{"compound": "bare Ru(0001) surface", "system": "reaction Ru(tmm)(CO)3 → C7H5O3Ru* + H* (by C-H scission; Ru(tmm)(CO)3 = tricarbonyl(trimethylenemethane)ruthenium) at a full inhibitor layer of diethyl disulfide (bound by Et2S2 → 2 C2H5S*; 2.5 per nm²), A = 1.57 nm² per cell", "method": "r²SCAN+rVV10", "remark": "an unconfirmed saddle; the inhibitors move aside, over an unknown barrier", "net Bader charge of the reacting Ru atom at the TS [e]": 0.13, "net Bader charge of the reacting C atom at the TS [e]": -0.32, "net Bader charge of the reacting H atom at the TS [e]": -0.06}